Calculated properties

## one additional Ar atom incorporated in an amorphous TiSi matrix, one amorphous cell, energetically most favourable site, Ti 2.63 Å, Ti 3.04 Å, Ti 3.14 Å, Ti 3.18 Å, Ti 3.26 Å nearby
r2SCAN results
remark: a most stable site has a host atom moved to another place, and a lower one may have been missed; a learned potential made the glass
argon vibrational wavenumber in the fixed host (lowest of three modes): 158 cm⁻¹
second-highest of the three vibrational frequencies of Ar in the frozen host: 199 cm⁻¹
ω_max of the three Ar vibrational modes in the frozen-host approximation: 220 cm⁻¹